First-principles data

Compound & Space group & Functional & Result \\
\hline
ordered Mg0.8Cd0.2Te & P3m1, no. 156 & r2SCAN+rVV10 & shear modulus μ 13 GPa; modulus of elasticity in tension 35 GPa \\
Ca5Ta4O15 & P-3c1, no. 165 & HSE06 & mean atomic volume 12.4 A^3/atom \\
MgCd2O3 & Cmc21, no. 36 & AMSET without the carriers' screening of phonons (r2SCAN's bands fitted to HSE06's, with spin-orbit coupling) & μ_e (AMSET, 600 K) 33 cm²/(V s); n-type PF_max at 600 K calculated with AMSET 2.5 μW/(cm K²); Seebeck coefficient calculated with AMSET at 600 K and an electron concentration of 10¹⁹ cm⁻³ -216 uV/K; peak n-type ZT at 600 K with an assumed lattice thermal conductivity 0.13; electron mobility μ_e at 600 K along the second-highest-mobility axis (AMSET) 34 cm²/(V s); Fröhlich scattering rate for electrons in the pristine material at 600 K 148.4 per ps \\
PrGaC & Cmcm & r²SCAN & mean atomic volume 19.4 A^3/atom \\
Pd3S2 & R32 & anisotropic Eliashberg theory in r2SCAN & anisotropic Eliashberg Tc with the r2SCAN functional (incl. SOC correction, if any) 0.0 K \\
NbCuSi2 & P4/nmm, no. 129 & r²SCAN & shear modulus μ 115 GPa; modulus of elasticity in tension 283 GPa \\
Zr4Co7Ge6 & Im-3m, no. 229 & r²SCAN & shear modulus μ 107 GPa; modulus of elasticity in tension 263 GPa \\
C14Cl2F8 & P21/c & BSE on r2SCAN & linear dichroism at the C 1s absorption edge 5.30 Mb; energy of the first C K-edge peak below the conduction band minimum (BSE) 1.8 eV \\